Calculated properties

Q: What does r²SCAN shifted to the HSE06 gap give for NaBiWTeO₈ (space group I4̄)?
A: The photon energy hν at the 1 per micron onset of direct absorption is 4.37 eV, the calculated absorption onset energy minus bandgap is 0.00 eV, the photon energy hν at the 10 per micron onset of direct absorption is 4.43 eV, the α_direct at λ = 589 nm is 0.00 per μm and the η_max of an ideal 0.5 μm thick solar cell (direct transitions only) is 0.0 %.

Task: estimate the r²SCAN+rVV10 shifted to the HSE06 gap result for Tl₂GdP₂S₇ (space group C2/m).
Answer: photon energy hν at the 1 per micron onset of direct absorption 3.35 eV, calculated absorption onset energy minus bandgap 0.36 eV, photon energy hν at the 10 per micron onset of direct absorption 3.92 eV, α_direct at λ = 589 nm 0.00 per μm and η_max of an ideal 0.5 μm thick solar cell (direct transitions only) 2.3 %

Task: estimate the r²SCAN+rVV10 shifted to the HSE06 gap result for LaAg3(CN)6·3H2O (space group P63/mcm).
Answer: photon energy hν at the 1 per micron onset of direct absorption 3.25 eV, calculated absorption onset energy minus bandgap 0.01 eV, photon energy hν at the 10 per micron onset of direct absorption 3.32 eV, α_direct at λ = 589 nm 0.00 per μm and η_max of an ideal 0.5 μm thick solar cell (direct transitions only) 2.6 %

Q: What does r²SCAN shifted to the HSE06 gap give for TbPaGe2O8 (space group I-4m2) (remark: 4f levels left out)?
A: The photon energy hν at the 1 per micron onset of direct absorption is 4.99 eV, the calculated absorption onset energy minus bandgap is 0.03 eV, the photon energy hν at the 10 per micron onset of direct absorption is 5.06 eV, the α_direct at λ = 589 nm is 0.00 per μm and the η_max of an ideal 0.5 μm thick solar cell (direct transitions only) is 0.0 %.

Task: estimate the r²SCAN shifted to the HSE06 gap result for Rb₂SiTe₃O₁₂ (space group R3̄m).
Answer: photon energy hν at the 1 per micron onset of direct absorption 3.74 eV, calculated absorption onset energy minus bandgap 0.99 eV, photon energy hν at the 10 per micron onset of direct absorption 4.60 eV, α_direct at λ = 589 nm 0.00 per μm and η_max of an ideal 0.5 μm thick solar cell (direct transitions only) 0.4 %

Task: estimate the r²SCAN shifted to the HSE06 gap result for Ba₆Sc₂Al₄O₁₅ (space group P2/c).
Answer: photon energy hν at the 1 per micron onset of direct absorption 5.64 eV, calculated absorption onset energy minus bandgap 0.27 eV, photon energy hν at the 10 per micron onset of direct absorption 6.27 eV, α_direct at λ = 589 nm 0.00 per μm and η_max of an ideal 0.5 μm thick solar cell (direct transitions only) 0.0 %

Task: estimate the r²SCAN+rVV10 shifted to the HSE06 gap result for C₈H₈Cl₂CoN₂S₂ (space group C2/c).
Answer: photon energy hν at the 1 per micron onset of direct absorption 2.95 eV, calculated absorption onset energy minus bandgap 0.02 eV, photon energy hν at the 10 per micron onset of direct absorption 2.99 eV, α_direct at λ = 589 nm 0.00 per μm and η_max of an ideal 0.5 μm thick solar cell (direct transitions only) 4.8 %

Q: What does r²SCAN+rVV10 shifted to the HSE06 gap give for Cs₄SiS₄ (space group P4₂/nmc)?
A: The photon energy hν at the 1 per micron onset of direct absorption is 4.22 eV, the calculated absorption onset energy minus bandgap is 0.45 eV, the photon energy hν at the 10 per micron onset of direct absorption is 4.74 eV, the α_direct at λ = 589 nm is 0.00 per μm and the η_max of an ideal 0.5 μm thick solar cell (direct transitions only) is 0.0 %.

Q: What does r²SCAN shifted to the HSE06 gap give for Ra₂BiTaO₆ (space group R3̄)?
A: The photon energy hν at the 1 per micron onset of direct absorption is 3.88 eV, the calculated absorption onset energy minus bandgap is 0.08 eV, the photon energy hν at the 10 per micron onset of direct absorption is 4.34 eV, the α_direct at λ = 589 nm is 0.00 per μm and the η_max of an ideal 0.5 μm thick solar cell (direct transitions only) is 0.2 %.

Task: estimate the r²SCAN+U shifted to the HSE06 gap result for HoMn₂O₅ (space group Pbam) (remark: 4f levels left out).
Answer: photon energy hν at the 1 per micron onset of direct absorption 3.40 eV, calculated absorption onset energy minus bandgap 0.33 eV, photon energy hν at the 10 per micron onset of direct absorption 3.70 eV, α_direct at λ = 589 nm 0.00 per μm and η_max of an ideal 0.5 μm thick solar cell (direct transitions only) 2.1 %

Q: What does r²SCAN+U shifted to the HSE06 gap give for Y₂VO₅ (space group P2₁2₁2₁)?
A: The photon energy hν at the 1 per micron onset of direct absorption is 2.97 eV, the calculated absorption onset energy minus bandgap is 0.25 eV, the photon energy hν at the 10 per micron onset of direct absorption is 3.18 eV, the α_direct at λ = 589 nm is 0.00 per μm and the η_max of an ideal 0.5 μm thick solar cell (direct transitions only) is 4.2 %.

Q: What does r²SCAN+rVV10 shifted to the HSE06 gap give for Na₂SrThS₄ (space group P2/m)?
A: The photon energy hν at the 1 per micron onset of direct absorption is 3.83 eV, the calculated absorption onset energy minus bandgap is 0.62 eV, the photon energy hν at the 10 per micron onset of direct absorption is 4.15 eV, the α_direct at λ = 589 nm is 0.00 per μm and the η_max of an ideal 0.5 μm thick solar cell (direct transitions only) is 0.9 %.